With r²SCAN, we obtain for monoclinic Cu2CdSiTeSe3 (space group No. 8) (remark: signs depend on the cell's orientation) a piezoelectric strain coefficient (d11) of 0.2 pC/N, a piezoelectric strain coefficient (d12) of 0.2 pC/N, a piezoelectric strain coefficient (d13) of -1.0 pC/N, a piezoelectric strain coefficient (d15) of 4.1 pC/N, a piezoelectric strain coefficient (d24) of -4.2 pC/N and a piezoelectric strain coefficient (d26) of -1.5 pC/N.
With r2SCAN+U and HSE06, we obtain for monoclinic PbNi3(P2O7)2 (space group No. 14) a static dielectric constant of 10.5.